Computed values

Q: What does r2SCAN give for a vanadium dopant on a Ta site (site 2 of 2) in Ta4TiC5 (tantalum titanium carbide) [R-3m, rhombohedral] (1 in 16)?
A: The density of states within about 0.4 eV of the Fermi energy is 0.312 states/eV per atom.

Q: What does HSE06 give for Ir substituting for In in TiAl3-type Pd3In [I4/mmm] (1 in 8)?
A: The density of states within about 0.4 eV of the Fermi energy is 0.409 states/eV per atom.

Task: estimate the r2SCAN+SOC result for a neutral Sn vacancy (next to 3 Au and 3 Cu) in AuCuIn2Sn4 [P3m1] (32-atom cell).
Answer: density of states within about 0.4 eV of the Fermi energy 0.468 states/eV per atom

Task: estimate the r2SCAN result for B2 RuAl [Pm-3m, cubic].
Answer: density of states within about 0.4 eV of the Fermi energy 0.734 states/eV per atom

Task: estimate the r2SCAN result for TiSiGe [Pm, monoclinic] (remark: doubtful: the average over energy may be far from the value at the Fermi level itself, and can even change the other way).
Answer: density of states within about 0.4 eV of the Fermi energy 0.295 states/eV per atom

Task: estimate the PBEsol result for cubic BaFeO3 [Pm-3m].
Answer: density of states within about 0.4 eV of the Fermi energy 0.238 states/eV per atom and largest on-site spin moment 2.866 μ_B

Task: estimate the HSE06 result for a neutral Ca-on-Bi antisite (next to 6 Bi, 4 Ca and 2 In) in Ca2InBi5 [I4/mmm] (32-atom cell).
Answer: density of states within about 0.4 eV of the Fermi energy 0.444 states/eV per atom

Task: estimate the PBEsol result for Sb substituting for Si (site 5 of 7) in GeSi15 [R3] (1 in 30).
Answer: density of states within about 0.4 eV of the Fermi energy 0.213 states/eV per atom

Q: What does HISS give for Pb substituting for Au (next to 9 Au and 3 Sn) in Au5Sn [R32] (1 in 20) (remark: doubtful)?
A: The density of states within about 0.4 eV of the Fermi energy is 0.217 states/eV per atom.

Q: What does HSE06 give for the La-Pd-In compound LaPdIn [P31m, trigonal]?
A: The density of states within about 0.4 eV of the Fermi energy is 0.575 states/eV per atom.

Q: What does HISS give for the point defect Rh_V× in Zr-V-Rh compound ZrVRh6 [P4/mmm, tetragonal] (32-atom cell)?
A: The density of states within about 0.4 eV of the Fermi energy is 0.541 states/eV per atom.

Task: estimate the PBEsol result for Mn4InCo7Si4 [Fd-3m] (far pair).
Answer: density of states within about 0.4 eV of the Fermi energy 0.446 states/eV per atom, DOS spin polarization near EF 10.53 %, M_tot per cell 40 μ_B and largest on-site spin moment 3.081 μ_B